First-principles data

Task: estimate the DFT (r2SCAN) result for U₃PaCs₂O₁₂ (R3̄m).
Answer: plasma frequency 0.24 eV, rms Fermi velocity 0.27 ×10⁵ m/s, resistivity times mean free path 243 ×10⁻¹⁶ Ω m², lowest plasma frequency 0.02 eV, highest plasma frequency 0.30 eV and resistivity times mean free path along best axis 163 ×10⁻¹⁶ Ω m²

Task: estimate the r2SCAN+rVV10 result for BaHI (P4/nmm).
Answer: mean Bader charge (Ba) 1.46 e, mean Bader charge (H) -0.71 e and mean Bader charge (I) -0.75 e

Q: What does r2SCAN+rVV10 give for C14H10ClN3O4 (P-1)?
A: The mean Bader basin volume (C) is 9.3 Å³, the mean Bader basin volume (H) is 5.3 Å³, the mean Bader basin volume (O) is 16.6 Å³, the mean Bader basin volume (N) is 11.1 Å³ and the mean Bader basin volume (Cl) is 30.3 Å³.

Task: estimate the DFT (r2SCAN) result for Pt₃IrLa₂As₄ (P4̄m2).
Answer: magnetic moment 0.0 μB/atom